First-principles data

With LAK, we obtain for the oxygen vacancy in an orthorhombic Hf₀.₅Zr₀.₅O₂ capacitor with TiN(111) electrodes and 5.6 additional oxygen atoms per nm² (interface 2, 6.7 Å between the site and the outermost electrode plane, in o-phase Hf₀.₅Zr₀.₅O₂, nearest neighbours 2 Hf and 2 Zr, 6.3·10¹³ cm⁻²) (remark: one site in one model) a Bader electron transfer from the defect to the electrode of 0.00.
Calculations on vacant O site in a stack of (010)-oriented monoclinic HfO₂ between TiN(001) contacts with 3.7×10¹⁴ more O atoms per cm² (d = 2.0 Å from the electrode's outermost plane, interface 2, 2 Hf + 1 Ti coordination, 9.4×10¹³ cm^-2) with PBEsol (remark: one site in one model; the defect moves or rebonds away from this site; includes another atom's leaving its site) yield a Bader electron transfer from the defect to the electrode of 1.04.